Simulation summary

We ran r2SCAN shifted to the HSE06 gap on Li2MgNpS4 (P2/m, no. 10) and found that its long-wavelength refractive index is 2.34, its ion-clamped dielectric constant is 5.48, its real refractive index (589 nm) is 2.49, its birefringence in the long-wavelength limit is 0.144, its birefringence (λ = 589 nm) is 0.182 and its photon energy at which the direct absorption coefficient reaches 1 μm⁻¹ is 2.70 eV.

When LaTc3O12 (R3c, no. 161) is calculated with DFT (r2SCAN), the zz component of the La electric-field-gradient tensor in its principal axis system is -7.96 ×10²¹ V/m², the η_Q(La) is 0.00, the absolute value of the nuclear quadrupole coupling constant of lanthanum is 39.7 MHz, the highest La NQR frequency is 8.50 MHz, the zz component of the Tc electric-field-gradient tensor in its principal axis system is 7.58 ×10²¹ V/m² and the η_Q(Tc) is 0.40.

When ZrW2 (Fd-3m) is calculated with DFT (r2SCAN), the Im ε_inter at ħω = 0.5 eV is 19, the Im ε_inter at ħω = 0.75 eV is 24, the Im ε_inter at ħω = 1 eV is 30, the Im ε_inter at ħω = 1.25 eV is 32, the Im ε_inter at ħω = 1.5 eV is 33 and the Im ε_inter at ħω = 2 eV is 33.

When Ag2PdF4 (I4/mmm, no. 139) is calculated with DFT (r2SCAN), the E_above_hull is 39 meV per atom, the cohesion energy is 3.16 eV atom⁻¹ and the density is 6.30 g/cm3.

We ran DFT (r2SCAN) on SrPdO3 (P6_3mc, no. 186) and found that its electron effective mass in the ab plane is 3.7 m₀ and its m_e* along c is 1.4 m₀.

We ran DFT (r2SCAN) on C14H12ClNO3 (P-1, no. 2) and found that its electronic band gap at the r2SCAN level without SOC is 2.95 eV.

We ran r2SCAN+rVV10 on CsNpPo2 (P6_3/mmc, no. 194) and found that its cohesion energy is 3.82 eV atom⁻¹ and its density is 7.51 g/cm3.

We ran DFT (r2SCAN) on ScMgIrPd (P4mm, no. 99) and found that its Im ε_inter at ħω = 0.5 eV is 80, its Im ε_inter at ħω = 0.75 eV is 106, its Im ε_inter at ħω = 1 eV is 48, its Im ε_inter at ħω = 1.25 eV is 37, its Im ε_inter at ħω = 1.5 eV is 34 and its Im ε_inter at ħω = 2 eV is 15.